Computed values

Calculations on the cubic ZrCoBi(110)/cubic MgO(100) interface with r2SCAN+rVV10 with HSE06 band edges yield a valence band offset Ev(ZrCoBi) − Ev(MgO) of 3.56 eV and a conduction band offset Ec(ZrCoBi) − Ec(MgO) of -1.84 eV.